Simulation summary

* monoclinic gallium(III) oxide, Ti atom occupying a Ga lattice site adjacent to the O self-interstitial (Ti_Ga–O_i), charge 0, spin 1/2, on the Ga site with 6 O at a mean 2.00 Å, about C1 symmetry, nucleus: Ga with 4 O at 1.83 to 1.90 Å, 2.38 Å from the atom with the most spin: r2SCAN on HSE06 geometries (remark: this charge is never the stable one) C_Q(⁶⁹Ga) 24.4 MHz, Voronoi atomic spin population ρ -0.004 electrons
* gallium(III) nitride, Ca atom occupying a Ga lattice site adjacent to a Ge atom occupying a Ga lattice site (Ca_Ga–Ge_Ga), charge +1, spin 1/2, about C1 symmetry, nucleus: Ga with 4 N at 1.92 to 1.98 Å, 1.98 Å from the atom with the most spin: PBEsol on HSE06 geometries C_Q(⁶⁹Ga) 17.5 MHz, Voronoi atomic spin population ρ 0.000 electrons